First-principles data

W(110) (clean surface), HfCl4 adsorbed on a full inhibitor layer of aniline (bound by aniline → C6H6N* + ½ H2; 2.7 per nm²), less one molecule per cell,, 1.48 nm² of surface per supercell
functional: transition-state theory on r2SCAN+rVV10
remark: not checked against measurements; with estimated vibrations
kB T² d ln k_des/dT for molecular desorption at 250 °C: 2.62 eV
log10 of the pre-exponential for desorption of the adsorbed molecule without reaction, in s⁻¹, at 250 °C: 18.3
log10 of the molecular desorption rate constant in s⁻¹ at 150 °C: -12.9
log10 of the molecular desorption rate constant in s⁻¹ at 250 °C: -6.9
log10 of the molecular desorption rate constant in s⁻¹ at 350 °C: -2.9

clean TiN(100), reaction [C4H9S]* + Mo(CO)6 → [C4H9S]Mo(CO)5* + CO at a full inhibitor layer of butanethiol (bound by BuSH → C4H9S* + ½ H2; 5.6 per nm²), at a gas pressure of 10 Pa, in a 1.78 nm² simulation cell
functional: transition-state theory on r2SCAN+rVV10
remark: not checked against measurements; from a constrained structure, not a true saddle; its electronic state is in doubt; the reference layer relaxed to a lower form; with estimated vibrations
Arrhenius Ea of the reaction from the adsorbed state at 250 °C: 4.97 eV
log₁₀ of the Arrhenius prefactor for the surface reaction starting from the adsorbed state, in s⁻¹, at 250 °C: 10.6
lg(k/s⁻¹) for the reaction starting from the adsorbed state, 250 °C: -37.3

amorphous Al₂O₃ film surface with an areal OH density of 7.2/nm², reaction SiMe2(NMe2)2 → SiMe2(NMe2)* + NMe2* (with one of the surface's OH pulled off it and onto the Si in the product's settled form, so that the unit has no bond to the surface; SiMe2(NMe2)2 = bis(dimethylamino)dimethylsilane), 1.11 nm² of surface per supercell
functional: rev-vdW-DF2//r2SCAN+rVV10
remark: r2SCAN+rVV10 missed its lab check on barriers; one patch of a glass that a learned potential made; other bonds change too; the saddle covers only part of the step; the slab has a lower form
activation barrier relative to the adsorbed state: 1.74 eV
ETS relative to the separated reactants: 0.48 eV

amorphous HfO₂ film surface with an areal OH density of 6.7/nm², reaction O-[C3H9Si]* + LaCp3 → O-La(C5H5)2* + [C3H9Si]C5H5 (LaCp3 = tris(cyclopentadienyl)lanthanum) at a full inhibitor layer of (dimethylamino)trimethylsilane (bound by SiMe3(NMe2) + H* → SiC3H9* + C2H7N; 2.5 per nm²), less one molecule per cell,, at a gas pressure of 10 Pa, in a 1.19 nm² simulation cell
functional: transition-state theory on ωB97M-V//r2SCAN+rVV10
remark: not checked against measurements; a spectator ligand has slipped on or left its metal; one patch of a glass that a learned potential made; with estimated vibrations
lg(k/s⁻¹) for the reaction starting from the adsorbed state, 250 °C: -12.6

methylated a-SiO₂ (SiOCH model) with 2.8 Si-CH₃ and 1.4 OH per nm², reaction O-H* + Ru(tmm)(CO)3 → O-Ru(CO)3(tmm·H)* (Ru(tmm)(CO)3 = tricarbonyl(trimethylenemethane)ruthenium) at a full inhibitor layer of (3-aminopropyl)triethoxysilane (bound by APTES + H* → SiC7H18NO2* + C2H6O; 0.7 per nm²), at a gas pressure of 10 Pa, in a 1.45 nm² simulation cell
functional: transition-state theory on HSE06-D3(BJ)//r2SCAN+rVV10
remark: not checked against measurements; one patch of a glass that a learned potential made; the product can fall back, so it assumes a further step that takes 1 s; the slab may have a lower form; with estimated vibrations
log10 of the net rate per site in s⁻¹ at 150 °C, ignoring competing reactions: -14.5
log10 of the net rate per site in s⁻¹ at 250 °C, ignoring competing reactions: -14.4
log10 of the net rate per site in s⁻¹ at 350 °C, ignoring competing reactions: -14.3

Ru(0001) (clean surface), reaction Ru(EtCp)2 → C14H17Ru* + H* (by C-H scission; Ru(EtCp)2 = bis(ethylcyclopentadienyl)ruthenium) at a full inhibitor layer of butylsilane (bound by SiH3(nBu) → SiC4H10* + H2; 6.3 per nm²), 1.57 nm² of surface per supercell
functional: rev-vdW-DF2//r2SCAN+rVV10
remark: not checked against measurements; a surface atom is drawn up, over an unknown barrier; from a constrained structure, not a true saddle; the reference layer relaxed to a lower form
ETS relative to the separated reactants: 6.20 eV
activation barrier relative to the adsorbed state: 6.83 eV
ΔE‡ shift of the TS level by the inhibitor (inhibited − uninhibited, best site on each): 8.04 eV

Cu(111) (clean surface), reaction RuCpEt(CO)2 → Ru(C5H5)Et(CO)* + CO* (RuCpEt(CO)2 = dicarbonyl(cyclopentadienyl)(ethyl)ruthenium) at a full inhibitor layer of aniline (bound by aniline → C6H6N* + ½ H2; 5.4 per nm²), less one molecule per cell,, at a gas pressure of 10 Pa, in a 1.48 nm² simulation cell
functional: transition-state theory on optB88-vdW//r2SCAN+rVV10
remark: not checked against measurements; a lower path may exist; a surface atom is drawn up, over an unknown barrier; from a constrained structure, not a true saddle; the final products' energy is unknown; the inhibitors move aside, over an unknown barrier; with estimated vibrations
log10 of the net rate per site in s⁻¹ at 150 °C, ignoring competing reactions: -33.4
log10 of the net rate per site in s⁻¹ at 250 °C, ignoring competing reactions: -27.4
log10 of the net rate per site in s⁻¹ at 350 °C, ignoring competing reactions: -23.2

hydroxylated monoclinic ZrO2(-111), with 4.5 bridging OH per nm², carrying the product of Ru(dmbd)(CO)3 → Ru(dmbd)(CO)2* + CO, H2 adsorbed, 1.33 nm² of surface per supercell
functional: r2SCAN+rVV10
remark: not checked against measurements
molecular adsorption energy (negative if bound): -0.20 eV